When N on O's site in rhombohedral BaTiO3 [R3m] is calculated with r2SCAN, the nearest-neighbor N-Ti distance (charge state +1) is 2.16 Å, the off-centre displacement of the N atom at charge +1 is 0.04 Å, the nearest-neighbor N-Ti distance (charge state 0) is 2.02 Å and the off-centre displacement of the N atom at charge 0 is 0.05 Å.